Calculations on K2PbHfTe4 (P2/m) with AM05 yield a theoretical band gap of 0.3 eV.
Calculations on WCo3Al2 (P4/mmm) (under biaxial strain of +1.5% in the (001) plane) with r²SCAN+rVV10 yield a theoretical band gap of 0.0 eV.
Calculations on ordered Cs0.5Na0.5CdP (P-3m1) with hybrid DFT (HSE06) yield a theoretical band gap of 1.0 eV.
With HSEsol, we obtain for MgHf2C (R-3m) a theoretical band gap of 0.0 eV.
With DFT-PBEsol, we obtain for FeRhNi (I4mm) a theoretical band gap of 0.0 eV.
Calculations on PtBiTe (Pmn21) with MVS yield a theoretical band gap of 0.0 eV. When PtBiTe (pyrite type) is measured, the band gap is 0 eV (a metal, no gap).
With hybrid DFT (HSE06), we obtain for ordered Rb0.5K1.5ZnAsH (Pm) (-3.6% strain along [001], no Poisson relaxation) a theoretical band gap of 2.4 eV.
With hybrid DFT (HSE06), we obtain for SiTe2 (I-42d) (+0.8% [001] uniaxial strain) a theoretical band gap of 1.8 eV.
With DD-r²SCANH, we obtain for Fr2CuAgO4 (Amm2) (+2% [100] uniaxial strain) a theoretical band gap of 3.9 eV.
Calculations on YPdAl5 (P4/mmm) (in the YNiAl5 lattice) with hybrid DFT (HSE06) yield a theoretical band gap of 0.0 eV.
With hybrid DFT (HSE06), we obtain for ordered Sn0.5Ge1.5C (Cm) (under 2 GPa pressure) a theoretical band gap of 0.0 eV.
Calculations on Sc4CN (P2/m) with hybrid DFT (HSE06) yield a theoretical band gap of 0.0 eV.
With HSE12s, we obtain for atokite (Pd3Sn) a theoretical band gap of 0.0 eV.
With evGW0@r²SCAN, we obtain for Sc2SSeTe (P21/m) a theoretical band gap of 1.8 eV.
With DFT (LDA), we obtain for ordered PbSe0.8Te0.2 (C2/m) (remark: doubtful: the gap is so narrow that the bands may be crossed or inverted) a theoretical band gap of 0.1 eV.
Calculations on AgSeO3 (P21/m) with mBEEF yield a theoretical band gap of 1.0 eV.